Simulation summary

Task: estimate the TASK on r2SCAN geometries result for cubic BN (F-43m) with Mg on 6.25% of the B sites (5.3×10²¹ cm⁻³) (periodic array of neutral dopants, at the undoped r2SCAN lattice, no spin-orbit coupling) (remark: not checked against measurements).
Answer: shift on doping of the lowest level into which the valence band edge splits -1.037 eV, spectral weight of the lowest level into which the valence band edge splits 18 %, shift on doping of the second-lowest level into which the valence band edge splits 0.329 eV and spectral weight of the second-lowest level into which the valence band edge splits 76 %

Task: estimate the HSE06 on r2SCAN geometries result for Cd-substituted 4H-SiC (P63mc, dopant concentration 7.6×10²⁰ cm⁻³, 1.56% of C positions) (neutral impurity under periodic boundary conditions, hexagonal-layer site surrounded by 4 Si, site-symmetry group 3m, cell held at the undoped r2SCAN lattice, without spin-orbit coupling) (remark: not checked against measurements).
Answer: shift on doping of the lowest level into which the valence band edge splits (majority spin) -0.113 eV, spectral weight of the lowest level into which the valence band edge splits (majority spin) 87 %, shift on doping of the second-lowest level into which the valence band edge splits (majority spin) 1.889 eV and spectral weight of the second-lowest level into which the valence band edge splits (majority spin) 7 %

Task: estimate the HSE06 on r2SCAN geometries result for GaN (P63mc) with Pb on 6.25% of the Ga sites (2.7×10²¹ cm⁻³) (periodic array of neutral dopants, at the undoped r2SCAN lattice, no spin-orbit coupling) (remark: not checked against measurements; its carriers are neither clearly free nor bound).
Answer: shift on doping of the lowest level into which the valence band edge splits (minority spin) -0.397 eV, spectral weight of the lowest level into which the valence band edge splits (minority spin) 10 %, shift on doping of the second-lowest level into which the valence band edge splits (minority spin) 0.083 eV and spectral weight of the second-lowest level into which the valence band edge splits (minority spin) 83 %

Q: What does TASK on r2SCAN geometries give for Ce-doped Zn2SnO4 (P4122), 25% Ce_Sn, 3.1×10²¹ cm⁻³ (periodic dopants in charge state q = 0, undoped lattice parameters from r2SCAN, w/o SOC) (remark: not checked against measurements)?
A: The shift on doping of the lowest level into which the valence band edge splits is -0.070 eV, the spectral weight of the lowest level into which the valence band edge splits is 38 %, the shift on doping of the second-lowest level into which the valence band edge splits is -0.010 eV, the spectral weight of the second-lowest level into which the valence band edge splits is 22 %, the shift on doping of the third-lowest level into which the valence band edge splits is 0.085 eV and the spectral weight of the third-lowest level into which the valence band edge splits is 34 %.